formula & space group & functional & hole mobility at 600 K (AMSET) [cm² V⁻¹ s⁻¹] & peak thermoelectric power factor (PF) for holes calculated with AMSET at 600 K [μW/(cm K²)] & Seebeck coefficient calculated with AMSET at 600 K and a hole concentration of 10¹⁹ cm⁻³ [μV/K] & peak p-type ZT at 600 K with an assumed lattice thermal conductivity & hole drift mobility along the second-best axis at T = 600 K from AMSET [cm² V⁻¹ s⁻¹] & polar optical phonon scattering rate of holes in the pure crystal at 600 K [per ps] \\
\hline
chalcopyrite cadmium tin diphosphide & No. 122 & AMSET without the carriers' screening of phonons (r²SCAN's bands fitted to HSE06's, with spin-orbit coupling) & 65 & 41.6 & 400 & 1.01 & 61 & 48.7 \\
orthorhombic Tl₂P₂S₆ & No. 71 & AMSET without the carriers' screening of phonons (r²SCAN's bands fitted to HSE06's, with spin-orbit coupling) & 1 & 3.2 & 554 & 0.18 & 0.0 & 979.4 \\
corundum-type lutetium sesquisulfide & - & AMSET without the carriers' screening of phonons (r²SCAN's bands fitted to HSE06's, with spin-orbit coupling) & 5 & 4.1 & 411 & 0.21 & 5 & 329.8 \\
monoclinic indium sesquiselenide (In₂Se₃) & No. 9 & AMSET without the carriers' screening of phonons (r²SCAN's bands fitted to HSE06's, with spin-orbit coupling) & 6 & 3.3 & 390 & 0.18 & 3 & 275.3 \\